| Compound | Case | Method | Remark | Result |
|---|---|---|---|---|
| ZrPd3 on AlGaN2(000-1) | - | r²SCAN with HSE06 band edges | this method failed its lab check | n-type Schottky barrier 1.98 eV; p-type Schottky barrier 2.20 eV |
| orthorhombic Y3GaO6(110)/orthorhombic TaVO5(100) | - | r²SCAN+rVV10 | - | work of separation (WoS) 1.44 J m-2; shortest interatomic distance across the interface 1.93 Å; interfacial dipole -2.24 eV |
| bcc Cr(110)/cubic InAs(110) | - | r²SCAN+rVV10 | this method failed a lab check: work of separation | work of separation (WoS) 2.30 J m-2 |
| V3Ge on an InAs(001) substrate | - | r²SCAN with HSE06 band edges | this method failed its lab check | n-type Schottky barrier -0.26 eV; p-type Schottky barrier 0.51 eV |
| full-Heusler Co2FeAl(110) on top of tetragonal CuInS2(110) | - | r²SCAN+rVV10 with HSE06 band edges | this method failed a lab check: a barrier's change between two metals on one substrate | n-type Schottky barrier -0.03 eV; p-type Schottky barrier 1.22 eV |
| Fm-3m ScSe(100) on Cm B4C(010) | - | r²SCAN+rVV10 with HSE06 band edges | this method failed a lab check: a barrier's change between two metals on one substrate | n-type Schottky barrier 2.28 eV; p-type Schottky barrier 1.50 eV |
| Ga on an AlGaAs2(110) substrate | - | r²SCAN with HSE06 band edges | this method failed a lab check: a barrier's change between two contacts on one III–V crystal; this method failed a lab check: a barrier's change between two nitrides or other such compounds on Si or Ge | n-type Schottky barrier 1.15 eV; p-type Schottky barrier 0.59 eV |
| amorphous Mg0.6P0.4O1.6 deposited on Si | - | r²SCAN with hybrid band edges | a learned potential made the glass; this method failed its lab check | electron injection barrier 3.05 eV; hole injection barrier 4.231 eV |
| tetragonal MoSi2(110) on top of tetragonal BaO2(001) | - | r²SCAN+rVV10 with HSE06 band edges | this method failed a lab check: a barrier's change between two metals on one substrate | n-type Schottky barrier 1.31 eV; p-type Schottky barrier 2.55 eV |
| V(110) on Y-ended YB2(11−21) (aluminium diboride structure) | - | r²SCAN+rVV10 | this method failed its lab check | interfacial cleavage energy 2.86 J m-2; work of adhesion (limited to the metal's work of cohesion) 2.86 J m-2; equilibrium wetting angle θeq 91 degrees |
| tetragonal TiAl(101) on top of tetragonal Zr3GeO8(101) | - | r²SCAN+rVV10 with HSE06 band edges | this method failed a lab check: a barrier's change between two metals on one substrate | n-type Schottky barrier 1.07 eV; p-type Schottky barrier 4.65 eV |
| crystalline Ir electrode on amorphous ZrO2, with 2 interfacial O atoms per nm² | - | r²SCAN with HSE06 band edges | a learned potential made the glass; doubtful | p-type Schottky barrier 2.705 eV |
| tetragonal AlInP2(100) [zincblende (110)] deposited on tetragonal CdGeAs2(110), fit 2 | - | r²SCAN+rVV10 with HSE06 band edges | this method missed its lab check | barrier height for holes going from AlInP2 to CdGeAs2 -0.76 eV; barrier height for electrons going from CdGeAs2 to AlInP2 0.98 eV |
| C_(Ge,Si) at the PtSi(110)/Si0.5Ge0.5(111) interface | 1.25 x 10^14 cm^-2 | HSE06 | another sort of site lies lower; the Fermi level reaches a band edge; an idealized interface; the same calculation in r2SCAN failed its lab check | electron barrier height 0.98 eV; Schottky barrier height for holes -0.06 eV |
| amorphous SiO2/largely crystalline HfO2 with an oxide layer of 50% B and 50% Dy | - | r²SCAN with HSE06's opening | a learned potential made the glass; 4f levels left out | calculated bandgap (slab calculation) 5.103 eV |
| Bi(0001) on CaMoO4(001) (scheelite structure) | - | r²SCAN+rVV10 | this method failed a lab check: a work of adhesion's change between two substrates | interfacial cleavage energy 0.28 J m-2; work of adhesion (limited to the metal's work of cohesion) 0.28 J m-2; equilibrium wetting angle θeq 96 degrees |
| Imma Ca3GeO(110) on P63/mmc InGaO3(0001) | - | r²SCAN+rVV10 with HSE06 band edges | - | barrier height for holes going from Ca3GeO to InGaO3 4.09 eV; barrier height for electrons going from InGaO3 to Ca3GeO 1.40 eV |
| Pm-3m ThTe(100) on Imma Zn2SnO4(001) [spinel (100)] | - | r²SCAN+rVV10 | this method failed a lab check: work of separation | work of separation (WoS) 3.53 J m-2 |
| NiAl(110) in contact with LiF(110) (rock salt type) | - | r²SCAN+rVV10 | this method failed a lab check: a work of adhesion's change between two substrates | interfacial cleavage energy 0.62 J m-2; work of adhesion (limited to the metal's work of cohesion) 0.62 J m-2; equilibrium wetting angle θeq 134 degrees |
| CaSnxTi1−xO3 (x = 0.75)/KNbO3 heterojunction on a (001) NaTaO3 substrate | - | a dielectric-dependent hybrid with spin–orbit coupling | this method failed a lab check: barrier for electrons | barrier height for electrons going from CaSn0.75Ti0.25O3 to KNbO3 -2.167 eV |
| In0.875Al0.125As0.9375P0.0625/ZnS0.0625Se0.4375Te0.5 heterojunction on a (110) InP substrate | - | HSE06 with spin–orbit coupling | - | barrier height for holes going from In0.875Al0.125As0.9375P0.0625 to ZnS0.0625Se0.4375Te0.5 0.488 eV; calculated band gap Eg of In0.875Al0.125As0.9375P0.0625 0.678 eV; calculated band gap Eg of ZnS0.0625Se0.4375Te0.5 1.906 eV |
| rhombohedral Ba2PCl(10-14) deposited on tetragonal PdS(001) | - | r²SCAN+rVV10 with HSE06 band edges | - | barrier height for holes going from Ba2PCl to PdS 0.54 eV; barrier height for electrons going from PdS to Ba2PCl 1.47 eV |
| amorphous Hf0.6Ga0.4O1.1N0.47 on 4H-SiC | - | r²SCAN with hybrid band edges | a learned potential made the glass; this method failed a lab check: barrier for electrons | electron injection barrier 0.187 eV |
| SrxCa1−xTiO3 (x = 0.5)/CaTiO3 heterojunction on a (001) SrTiO3 substrate | - | a dielectric-dependent hybrid with spin–orbit coupling | this method failed a lab check: barrier for electrons | barrier height for electrons going from Sr0.5Ca0.5TiO3 to CaTiO3 0.034 eV |